{"compound": "BiSbSe3", "system": "atomically thin sheet", "method": "GGA-PBEsol", "lattice constant a [Å]": 4.055, "average nearest-neighbor distance ⟨d_NN⟩ [Å]": 2.846, "thickness between the outermost atoms [Å]": 6.917, "shortest Bi nearest-neighbour distance [Å]": 2.836, "longest Bi bond length in the first coordination shell [Å]": 3.051}
{"compound": "BN (boron nitride)", "space_group": "Fmm2, #42", "system": "under biaxial strain of +3% in the (010) plane", "method": "rev-vdW-DF2", "lattice constant a [Å]": 2.589, "length of lattice vector b [Å]": 6.607, "lattice parameter c [Å]": 4.478, "density [g cm⁻³]": 2.151, "average nearest-neighbor distance ⟨d_NN⟩ [Å]": 1.494, "shortest N nearest-neighbour distance [Å]": 1.494, "lab value": "unstrained BN (zincblende, F-43m): density 3.4 g/cm³ (technical-grade ceramic, approximate guide value)"}